DFT results

## NbRh3 (space group P6_3/mmc, hexagonal)
r²SCAN results
NN Rh–Rh separation: 2.70 angstrom
Nb–Rh nearest-neighbor distance: 2.73 angstrom